Crystal & Symmetry & System & Theory & Remark & Result \\
\hline
amorphous In-Ga-Zn-O (In:Ga:Zn = 4:2:3) & - & O atom (bonded to 2 In and 2 Zn; 3.11 Å from the defect) at an O vacancy (charge 0; the missing O was bonded to 3 In and 1 Zn; nearest metals In at 1.7 Å, In at 2.1 Å, Zn at 2.4 Å, In at 2.7 Å and Zn at 3.1 Å) & LAK on r2SCAN geometries & such values missed their lab check; a learned potential made the glass; it may ionize in a larger cell & quadrupole coupling C_Q of ¹⁷O 2.22 MHz \\
the gas-phase dissociative ionization e⁻ + AuO → Au + O⁺ + 2 e⁻ & - & - & CCSD(T)//ωB97X-D3(BJ) & not checked against measurements; includes a large, rough spin-orbit shift & thermochemical threshold energy at 0 K 15.69 eV \\
isolated system of one neutral technetium atom and one neutral tellurium atom & - & lowest electronic state found, classical scattering by the repulsive part of the potential, Tc striking Te at rest, by laboratory energy & scalar-relativistic r2SCAN & not checked against measurements & nuclear stopping cross section (at 177 eV) 475 eV Å²; nuclear stopping cross section (at 530 eV) 909 eV Å²; nuclear stopping cross section (at 1767 eV) 1670 eV Å²; nuclear stopping cross section (at 5302 eV) 2730 eV Å² \\
alpha-Al2O3 & R-3c & interstitial H, charge 0, spin 1/2, about S6 symmetry, nucleus: Al with 6 O at 1.89 to 1.97 Å and 1 H at 1.93 Å, 1.93 Å from the atom with the most spin, mean of 2 alike & r2SCAN on HSE06 geometries & this charge is never the stable one & quadrupole coupling eQVzz/h of ²⁷Al 0.57 MHz; net spin on the atom (in its Voronoi cell) 0.002 electrons \\
amorphous TiO$_{2}$ with 4.1 OH/nm² & - & reaction MoCl5 → MoCl4* + Cl* at a full inhibitor layer of ethanol (bound by EtOH + OH* → C2H5O* + H2O; 4.1 per nm²), less one molecule per cell,, 1.46 nm² cell, gas at 10 Pa & transition-state theory on optB88-vdW//r2SCAN+rVV10 & not checked against measurements; from a constrained structure, not a true saddle; one patch of a glass that a learned potential made; the constraint may raise the top; the product can fall back, so it assumes a further step that takes 1 s; with estimated vibrations & log10 of the net rate per site in s⁻¹, ignoring competing reactions (250 °C) 4.1; log10 of the net rate per site in s⁻¹, ignoring competing reactions (400 °C) 0.9; log10 of the net rate per site in s⁻¹, ignoring competing reactions (550 °C) -1.8 \\
cubic Al-Y compound Al$_{2}$Y & Fd$\bar{3}$m & - & r2SCAN + defect scattering theory & not checked against measurements; this defect holds the excess only below a site fraction of about 2e-11 at 400 °C & residual resistivity per at.% of excess Al (dilute limit, with Y vacancy as the compensating defect) 61.1 μΩ cm \\
GeH$_{3}$-H oxidation at the Ge-H bond (oxidant: AcOOH, solvent: water) & - & 3 further explicit waters, etchant at 1 mol/L, one-step oxidation & r2SCAN-D4/SMD//B3LYP-D4 & this method missed its lab check; B3LYP-D4 and ωB97M-V disagree, so the saddle may be misplaced; ωB97M-V's barriers for Ge and SiGe are far above those from measured etch rates & Gibbs energy barrier at 25 °C (largest rise from the reactants or any minimum reached first) 71.7 kJ/mol; log10 of the Eyring rate per bond in s⁻¹ (25 °C, 1 mol/L of etchant) 0.2 \\
interstitially incorporated Cu in amorphous Ge$_{2}$As$_{3}$Se$_{5}$ & - & mean over cells' lowest sites & r2SCAN & not checked against measurements; a learned potential made the glass; the guest binds to a flaw of the glass in some cells; charge or spin leaves the guest in some cells; inside a band & transition level above valence band (+2/+1) -0.27 eV \\
amorphous SiO$_{2}$ with 4.1 OH groups/nm² & - & surface Si atom (bonded to 3 O, and to S of the adsorbate; 1.3 Å below the adsorbate-free surface's top heavy atom) beside adsorbed atomic S, coverage 0.69 per nm² & r2SCAN+rVV10 & one small patch, and a learned potential made the glass; the surface is metastable, as it has a lower form; a bond of the surface opens & shortest bond length Si-O 1.60 Å; longest bond length Si-O 1.64 Å; bond length Si-S (to the adsorbate) 2.15 Å \\
amorphous gallium zinc oxide with an atomic Ga:Zn ratio of 1:1 & - & Ga atom (neighbours O at 1.77, 1.87, 1.89 and 1.93 Å; nearest metal Ga at 2.79 Å; 2.26 Å from the defect) at an O vacancy (charge +1; the missing O was bonded to 2 Ga and 1 Zn; nearest metals Zn at 1.9 Å, Ga at 2.1 Å, Ga at 2.3 Å, Ga at 3.2 Å and Zn at 3.2 Å) & r2SCAN & not checked against measurements; a learned potential made the glass; it may ionize in a larger cell; this method's Ga and In couplings were 30 to 70% too small in two measured radicals; the isotropic part lacks core polarization; this form is never the stable one in HSE06 & isotropic ⁶⁹Ga hyperfine coupling 93.0 MHz; principal ⁶⁹Ga hyperfine value (smallest in size) 89.0 MHz; principal ⁶⁹Ga hyperfine value (middle in size) 89.0 MHz; principal ⁶⁹Ga hyperfine value (largest in size) 100 MHz \\
AlCl₂F on Al/Ni-terminated NiAl(110) & - & - & detailed balance with unit sticking on optB88-vdW//rev-vdW-DF2 & the same calculation in rev-vdW-DF2 missed its lab check on binding energies & log10 of the desorption rate constant in s⁻¹ (200 °C) -1.7; log10 of the desorption rate constant in s⁻¹ (300 °C) 1.5; log10 of the desorption rate constant in s⁻¹ (400 °C) 3.7 \\
the reaction NO* → N* + O* on Si-terminated ZrSi2(021) (axes c < a < b) & - & - & RPBE//rev-vdW-DF2 & not checked against measurements; the surface itself rearranges & reaction energy (each species adsorbed separately) -3.15 eV \\
amorphous In-Ga-Zn-O (In:Ga:Zn = 5:1:6) & - & O atom (bonded to 2 In and 2 Zn at 1.98 to 2.18 Å), defect-free, quenched sample 3 & HSE06 on r2SCAN geometries & such values missed their lab check; a learned potential made the glass & quadrupole coupling C_Q of ¹⁷O 4.47 MHz \\
pristine Ru(0001) & - & reaction RuO4 → RuO3* + O* at a full inhibitor layer of acetic acid (bound by AcOH → C2H3O2* + ½ H2; 7.6 per nm²), 1.57 nm² cell, gas at 10 Pa & transition-state theory on rev-vdW-DF2//r2SCAN+rVV10 & not checked against measurements; each molecule is taken to wait as the bound ion; no saddle was found; the adsorbed precursor is ionized, so this holds only at about one per cell; the inhibitors move aside, over an unknown barrier; the product can fall back, so it assumes a further step that takes 1 s; the products lie above the transition state; with estimated vibrations & log10 of the net rate per site in s⁻¹, ignoring competing reactions (150 °C) -22.0; log10 of the net rate per site in s⁻¹, ignoring competing reactions (250 °C) -20.1; log10 of the net rate per site in s⁻¹, ignoring competing reactions (350 °C) -18.9 \\
wurtzite cadmium sulphide & - & Mo replacing Cd ($\mathrm{Mo_{Cd}}$) & HSE06 & - & emission width at 300 K (hole capture at charge +1) 0.43 eV \\
AgTaO$_{3}$ crystallizing in the ilmenite structure type & - & stress-free & LDA & not checked against measurements; the ilmenite-type cell's phonons weren't tested & energy relative to the perovskite phase 147.5 meV per formula unit \\
clean (100)-oriented TiN surface & - & dichlorobis(cyclopentadienyl)hafnium adsorbed, 1.16 nm² cell & transition-state theory on rev-vdW-DF2//r2SCAN+rVV10 & not checked against measurements & Arrhenius activation energy of molecular desorption (250 °C) 0.95 eV; log10 of the rate constant of molecular desorption in s⁻¹ (150 °C) 6.0; log10 of the rate constant of molecular desorption in s⁻¹ (250 °C) 8.2; log10 of the rate constant of molecular desorption in s⁻¹ (350 °C) 9.7; log10 of the rate constant of molecular desorption in s⁻¹ (450 °C) 10.7 \\
the gas-phase ion-pair formation e⁻ + RuHF → RuF⁺ + H⁻ + e⁻ & - & - & B2GP-PLYP-D3(BJ)//ωB97X-D3(BJ) & not checked against measurements; a ground state's spin is unsure & thermochemical threshold energy at 0 K 10.33 eV \\
2D SnS (monolayer, SnS prototype) & - & at -1% biaxial strain, relaxed from a polar start & HSE06 on r2SCAN+rVV10 geometries & not checked against measurements & in-plane 2D polarization 333 pC/m; effective charge of a metal atom over its polar displacement 4.4 e \\
Sr-site-substituted SrTiO$_{3}$ in the perovskite structure (4 Ca per 8 f.u.) & - & one quasi-random cell, (001) film at +1% biaxial strain, space group Pm, pseudocubic axes a ≤ b, single domain at 0 K and fixed strain & LDA & the same calculation in r2SCAN+rVV10 missed its lab check; the perovskite cell's tilts and polarity may come from its cation order; for one orientation of the dopants; the cell is polar, so this may be a frozen ferroelectric's response; omits the quantum motion that keeps real SrTiO3 non-polar & permittivity between fields of ±1 MV/cm (normal to the film) 83.2; polarization induced by 1 MV/cm (normal to the film) 7.28 μC/cm²; energy density stored at 1 MV/cm (normal to the film) 3.63 J/cm³ \\
oxygen interstitial (O_i) in a-In-Ga-Zn-O with In:Ga:Zn = 1:3:2 & - & at a site where it rests at charge 0 as a peroxide ion, with O bonded to Ga at 1.88 Å, Zn at 2.08 Å, and O bonded to Ga at 1.84 Å & HSE06 (relaxed in HSE06) & a learned potential made the glass; not checked against measurements, and a related check on crystals missed; one site in one model & effective correlation energy U -0.44 eV \\
monoclinic gallium(III) oxide & - & pair made of N replacing O and C replacing O ($\mathrm{N_{O}}$–$\mathrm{C_{O}}$), charge 0, spin 1/2, on the O site with 3 Ga at a mean 1.87 Å and the O site with 3 Ga at a mean 1.87 Å, about Cs symmetry, nucleus: C with 1 N at 1.43 Å and 3 Ga at 2.01 to 2.06 Å, part of the defect and with the most spin & PBEsol on HSE06 geometries & this charge is never the stable one & isotropic ¹³C hyperfine coupling a 34.5 MHz; axial ¹³C hyperfine coupling b (A∥ = a + 2b) 42.6 MHz; net spin on the atom (in its Voronoi cell) 0.443 electrons \\
transition state of the gas-phase reaction MoH2Cp2 + HOSiH2OSiH2OH → MoH(OSiH2OSiH2OH)Cp2 + H2 & - & singlet path; path: proton relay through the neighboring OH; second reactant: a molecular model of a pair of neighbouring silanols; surface modeled: silica & ωB97X-D3(BJ) & - & Mo-O distance (forming bond) 4.12 Å; Mo-O Mayer bond order (forming bond) 0.00; H-H distance (forming bond) 0.80 Å; H-H Mayer bond order (forming bond) 0.77; H-O distance (forming bond) 1.78 Å; H-O Mayer bond order (forming bond) 0.11 \\
clean GaAs(001)-β2(2×4) & - & reaction Ga(CH3)3(g) → Ga(CH3)2* + CH3* (dissociative adsorption; Ga(CH3)2 goes to the As atom and CH3 to the Ga atom) at a threefold atom at the trench's edge and the dimer atom that it bears (bare Ga and bare As), 2.55 nm² cell & ωB97M-V//r2SCAN+rVV10 & not checked against measurements & adsorption energy before reaction (negative if bound) -0.66 eV; reaction energy (from the separated reactants to the product) -1.56 eV \\
amorphous In-Ga-Zn-O (In:Ga:Zn = 10:1:1) & - & O atom (neighbours In at 2.12 Å (which has 5 O), In at 2.18 Å (6 O), In at 2.26 Å (6 O); 2.78 Å from the defect) at interstitial H (charge -1; as H on metal; nearest metals In at 1.9 Å, In at 2.3 Å, In at 2.9 Å, Ga at 3.1 Å and Ga at 3.4 Å) & HSE06 ΔSCF on r2SCAN geometries & not checked against measurements; a learned potential made the glass; usually not the lowest form at this charge; without the cell's charged background, about 0.2 eV higher per unit of positive charge & core-level O 1s binding-energy shift (relative to its element's mean in the defect-free film) -0.44 eV \\
clean ($\bar{1}$11) facet of m-ZrO$_{2}$ & - & etch step CHF3(g) → CHF2 (on 1 O and 1 Zr) + F (on 2 Zr) (CHF3 breaking its C-F bond), 1.33 nm² cell & ωB97M-V//r2SCAN+rVV10 & not checked against measurements & adsorption energy before reaction (negative if bound) -0.74 eV; reaction energy (from the separated reactants to the product) -2.51 eV \\
amorphous In-Zn oxide (In:Zn = 1:1) & - & In atom (bonded to 6 O; 3.39 Å from the defect) at an O vacancy (charge +2; the missing O was bonded to 1 In and 3 Zn; nearest metals Zn at 2.3 Å, Zn at 2.3 Å, Zn at 2.5 Å, In at 2.5 Å and Zn at 3.0 Å) & LAK on r2SCAN geometries & such values missed their lab check, which had only other elements; a learned potential made the glass & quadrupole coupling C_Q of ¹¹⁵In 226 MHz \\
aqueous equilibrium [Bi(NH3)2(H2O)6]³⁺ ⇌ [Bi(NH3)2(OH)(H2O)3]²⁺ + 2 H2O + H⁺ & - & - & ωB97M-V/SMD//B3LYP-D4 with 12 explicit outer waters & this method missed its lab check; the method's mean absolute error on like measurements is 1.6 log units & pKa at 25 °C 3.0; standard Gibbs energy of reaction at 25 °C 16.8 kJ/mol \\
bare Cu(111) & - & tetrakis(dimethylamido)hafnium adsorbed on a full inhibitor layer of 1-hexyne (bound by BuCCH → C6H9* + ½ H2; 6.1 per nm²), 1.48 nm² cell & rev-vdW-DF2//r2SCAN+rVV10 & not checked against measurements & molecular adsorption energy (negative if bound) -0.40 eV \\
hexagonal wurtzite Al$_{0.75}$Sc$_{0.25}$N with a cation-site Zn fraction of 2.08% and an anion-site O fraction of 2.08% & - & stress-free, one quasi-random Al35Sc12ZnN47O cell & PBEsol & the same calculation in r2SCAN+rVV10 missed its lab check & electromechanical coupling kt² 17.8 % \\
alpha-Si3N4 & P31c & interstitial Ta & DD-RSH-CAM & a lower state may be missing; a further charge may be stable; the carriers may be the host's own; a charge may not be stable; this method missed its lab check & highest stable charge 4 e; lowest stable charge -5 e \\
the gas-phase dissociation nPrCHO⁺ → CH3CH2CHCHO⁺ (rearranged) + H & - & parent molecule: butanal & ωB97M-V//ωB97X-D3(BJ) & not checked against measurements & dissociation energy at 0 K 0.88 eV \\